Computed values

With r2SCAN meta-GGA, we obtain for a two-dimensional structure of SnAsSe3 in P63mc, No. 186 (2 layers) a work function of 5.12 eV.

With r2SCAN+SOC, we obtain for a Pb dopant on a Sb site in a sheet of GeSbTe3 (1 in 8) a work function of 5.02 eV.

With r2SCAN meta-GGA, we obtain for the (101) surface of Hf2Ge in I4/mcm (8.2 Å film) a work function of 3.57 eV.

With r2SCAN meta-GGA, we obtain for the (100) surface of SnHgS2 in P-1 (3.7 Å film) a work function of 5.72 eV.

Calculations on the (010) face of Ta3Zr2Ge4 in P21/c, No. 14 (3.5 Å film) with r2SCAN+SOC yield a work function of 4.10 eV.

Calculations on the (110) face of ordered LaAs0.5Sb0.5 in P4/mmm, No. 123 (18.9 Å film) with PBEsol+D3(BJ) yield a work function of 3.96 eV.

With HSE06 hybrid DFT, we obtain for the (100) face of IrFeLaSi2 in I-4m2, No. 119 (8.1 Å film) a work function of 3.77 eV.

Calculations on the (101) face of CoTa4P in P4/mcc, No. 124 (7.7 Å film) with GGA-PBEsol yield a work function of 4.31 eV.

With GGA-PBEsol, we obtain for the (10-10) surface of Mn3Cu4Ge2 in P-62m (12.0 Å film) a work function of 4.39 eV.

With r2SCAN meta-GGA, we obtain for the (001) surface of Pd8InSn2 in Immm (6.1 Å film) a work function of 4.88 eV.

With EV93, we obtain for the (100) surface of Ni4GeSi in Pmn21 (3.7 Å film) a work function of 4.21 eV.

With HISS, we obtain for the (110) face of AgAuCaSr in F-43m, No. 216 (7.9 Å film) a work function of 2.68 eV.